At the r²SCAN level, dissolved K in Pd2Si (P-62m) (rich limits set by the pure elements or spontaneous vacancies, ignoring other compounds) (remark: this method missed its lab check; this route is in doubt) shows a Q (V_Pd mechanism, equilibrium, Pd-rich, from the most stable site) of 3.55 eV and a Q (V_Pd mechanism, equilibrium, Si-rich, from the most stable site) of 1.27 eV.